Computed values

| crystal | space group | functional | result | expt. |
|---|---|---|---|---|
| cristobalite-type boron arsenate | - | HSE06 | calculated smallest valence-to-conduction band separation at the same k-point 7.26 eV | - |
| kesterite ZnAg₂GeS₄ | No. 82 | HSE06 | calculated smallest valence-to-conduction band separation at the same k-point 2.16 eV; calculated energy gap including spin-orbit interaction 2.15 eV | ZnAg2GeS4 (tetragonal, I-42m): band gap 2.5 eV |